PBEsol gives monoclinic Bi2AlS4I (C2/m, #12) (remark: doubtful) a hole eff. mass (directional harmonic avg.) of 0.887 mₑ.
rMGGAC predicts that tetragonal RbAgC2 (P42/mmc, #131) has a hole eff. mass (directional harmonic avg.) of 2.514 mₑ.
HSE06 predicts that MgSc2O4 (Cmce) (remark: doubtful) has a hole eff. mass (directional harmonic avg.) of 2.014 mₑ.
rVV10 predicts that triclinic nitrogen dioxide (P-1, #2) (at 6 GPa) (remark: doubtful) has a hole eff. mass (directional harmonic avg.) of 0.923 mₑ.